First-principles data

Ta₃Mo (P4/nmm, no. 129), (001) surface, film thickness 13.0 Å; r²SCAN; mean distance to the nearest neighbour: 2.742 Å; distance between the film's outermost nuclei: 11.12 Å; shortest distance between two atoms: 2.674 Å
Mg₃PtPd₂ (P4/mmm, no. 123); SevenNet-l3i5 (machine-learned potential); energy of formation: -0.8 eV per atom
yuanjiangite (AuSn), Mo at the Au position, 1-in-16 replacement; GGA-PBEsol; density of states within about 0.4 eV of the Fermi level: 0.445 states/eV per atom
CrAlSe₃ (P2₁/m, no. 11), two-dimensional structure, number of layers: 1; PBEsol+U+SOC; largest spin moment on one atom: 3.261 μB; largest orbital moment on one atom, in size: 0.004 μB
Ti3MoNi2 (P4/mmm); EAM (force field) (remark: doubtful: it relaxed to a cell whose proportions differ from the given one's by over 8%); shear modulus (Hill average): 55.74 GPa; Young's modulus (Hill average): 147.1 GPa; elastic constant C11: 181.0 GPa; elastic constant C12: 115.7 GPa; elastic constant C13: 117.5 GPa; elastic constant C33: 160.9 GPa
Cd₃ZnSe₂Te₂ (Pmm2, no. 25), neutral Zn on the Cd site (site 3 of 3), 32-atom cell, chemical potentials of the pure elements; HSE; defect formation energy: 0.0 eV
Ba₃Zn₂Ge₄ (C2/m, no. 12); PET-OMat-S (machine-learned potential); lowest optical phonon at the zone centre (negative if imaginary): 46.38 cm⁻¹
BaAuGe, (112̄0)-oriented slab, film thickness ~9 Å, plane indexed on the ordered lattice; rVV10; density of states within about 0.2 eV of the Fermi level: 1.009 states/eV per atom